First-principles data

According to r²SCAN-D4//ωB97X-D3(BJ), the gas-phase ion-pair formation e⁻ + Rh(acac)(CO) → Rh(CO)⁺ + acac⁻ + e⁻ (acac: acetylacetonato) (remark: not checked against measurements) has a thermochemical threshold energy at 0 K of 8.92 eV.
According to PBE0-D3(BJ)//ωB97X-D3(BJ), the gas-phase dissociative ionization e⁻ + SbCl2(OMe) → SbCl2 + OCH3⁺ (rearranged) + 2 e⁻ (remark: not checked against measurements) has a thermochemical threshold energy at 0 K of 10.29 eV.
According to r²SCAN-D4//ωB97X-D3(BJ), the gas-phase dissociative electron attachment e⁻ + Ti(allyl)Cl3 → TiCl3 + allyl⁻ (remark: not checked against measurements) has a thermochemical threshold energy at 0 K of 1.50 eV.
According to PBE0-D3(BJ)//ωB97X-D3(BJ), the gas-phase dissociative electron attachment e⁻ + Mo(NtBu)2(NMe2) → Mo(NtBu)(NMe2) + NtBu⁻ (remark: not checked against measurements) has a thermochemical threshold energy at 0 K of 4.43 eV.
At the ωB97M-V//ωB97X-D3(BJ) level, the gas-phase dissociative electron attachment e⁻ + MnMe(CO)4 → Mn(CO)4 + CH3⁻ (remark: not checked against measurements; a ground state's spin is unsure) shows a thermochemical threshold energy at 0 K of 2.29 eV.
At the CCSD(T)//ωB97X-D3(BJ) level, dissociative electron capture by gaseous SnH3I to give SnH3 + I⁻ (remark: not checked against measurements) shows a thermochemical threshold energy at 0 K of -0.21 eV.
At the B2GP-PLYP-D3(BJ)//ωB97X-D3(BJ) level, the gas-phase dissociative ionization e⁻ + GaMe(NiPr2) → GaMe + NiPr2⁺ (rearranged) + 2 e⁻ (remark: not checked against measurements) shows a thermochemical threshold energy at 0 K of 6.65 eV.
According to r²SCAN-D4//ωB97X-D3(BJ), the gas-phase dissociative electron attachment e⁻ + Fe(CO)3(NMe3) → Fe(CO)2(NMe3)⁻ + CO (remark: not checked against measurements; the double hybrid and the other functionals disagree; a ground state's spin is unsure) has a thermochemical threshold energy at 0 K of 1.51 eV.
At the ωB97M-V//ωB97X-D3(BJ) level, the gas-phase dissociative ionization e⁻ + TeH(OEt) → Te(OEt) + H⁺ + 2 e⁻ (remark: not checked against measurements) shows a thermochemical threshold energy at 0 K of 16.05 eV.
At the PBE0-D3(BJ)//ωB97X-D3(BJ) level, the gas-phase dissociative ionization e⁻ + HfCl3(acac) → HfCl2(acac)⁺ + Cl + 2 e⁻ (acac: acetylacetonato) (remark: not checked against measurements) shows a thermochemical threshold energy at 0 K of 10.35 eV.
According to B2GP-PLYP-D3(BJ)//ωB97X-D3(BJ), the gas-phase electron-impact dissociative ionization Ir(OAc) + e⁻ → Ir⁺ + OAc + 2e⁻ (remark: not checked against measurements; a ground state's spin is unsure) has a thermochemical threshold energy at 0 K of 11.87 eV.
At the B2GP-PLYP-D3(BJ)//ωB97X-D3(BJ) level, the gas-phase electron–ZnHCl collision process yielding the ZnH⁺ fragment ion, a neutral Cl atom and 2 free electrons (remark: not checked against measurements) shows a thermochemical threshold energy at 0 K of 12.44 eV.
According to ωB97M-V//ωB97X-D3(BJ), the gas-phase dissociative electron attachment e⁻ + Co(NMe2)2 → Co(NMe2) + NMe2⁻ (remark: not checked against measurements; a ground state's spin is unsure; spin-contaminated) has a thermochemical threshold energy at 0 K of 2.39 eV.
According to ωB97M-V//ωB97X-D3(BJ), the gas-phase dissociative electron attachment e⁻ + Ru(EtCp)Et(CO)2 → Ru(EtCp)(CO)2⁻ + C2H5 (remark: not checked against measurements) has a thermochemical threshold energy at 0 K of 0.51 eV.
According to CCSD(T)//ωB97X-D3(BJ), dissociative electron capture by gaseous SiHClI2 to give SiHI2 + Cl⁻ (remark: not checked against measurements) has a thermochemical threshold energy at 0 K of 0.92 eV.
At the B2GP-PLYP-D3(BJ)//ωB97X-D3(BJ) level, the gas-phase dissociative electron attachment e⁻ + Ru(CO)(NH3) → Ru(NH3)⁻ (as loosely held pieces) + CO (remark: not checked against measurements) shows a thermochemical threshold energy at 0 K of 2.38 eV.
According to r²SCAN-D4//ωB97X-D3(BJ), the gas-phase dissociative ionization e⁻ + InMePh → InPh + CH3⁺ + 2 e⁻ (remark: not checked against measurements) has a thermochemical threshold energy at 0 K of 11.20 eV.
At the ωB97M-V//ωB97X-D3(BJ) level, the gas-phase dissociative ionization e⁻ + ZrCl3(NMe2) → ZrCl2(NMe2)⁺ + Cl + 2 e⁻ (remark: not checked against measurements) shows a thermochemical threshold energy at 0 K of 11.82 eV.
At the B2GP-PLYP-D3(BJ)//ωB97X-D3(BJ) level, the gas-phase dissociative electron attachment e⁻ + nHexNH2 → CH3CH2CH2CH2CH2CHNH2 + H⁻ (parent molecule: hexylamine) (remark: not checked against measurements) shows a thermochemical threshold energy at 0 K of 3.29 eV.
At the r²SCAN-D4//ωB97X-D3(BJ) level, the gas-phase dissociative electron attachment e⁻ + IrCl3(OH) → IrCl3⁻ + OH (remark: not checked against measurements; a ground state's spin is unsure) shows a thermochemical threshold energy at 0 K of -0.28 eV.
According to ωB97M-V//ωB97X-D3(BJ), the gas-phase dissociative ionization e⁻ + BMe2(OSiMe3) → BMe2⁺ + OSiMe3 + 2 e⁻ (remark: not checked against measurements) has a thermochemical threshold energy at 0 K of 12.33 eV.
According to ωB97M-V//ωB97X-D3(BJ), the gas-phase dissociative ionization e⁻ + GaEt2 → GaEt⁺ + C2H5 + 2 e⁻ (remark: not checked against measurements) has a thermochemical threshold energy at 0 K of 8.57 eV.
At the ωB97M-V//ωB97X-D3(BJ) level, dissociative electron capture by gaseous PCl2 to give PCl + Cl⁻ (remark: not checked against measurements) shows a thermochemical threshold energy at 0 K of -0.19 eV.
At the r²SCAN-D4//ωB97X-D3(BJ) level, the gas-phase dissociative ionization e⁻ + RhBr(CO)3 → Rh(CO)3⁺ + Br + 2 e⁻ (remark: not checked against measurements) shows a thermochemical threshold energy at 0 K of 10.94 eV.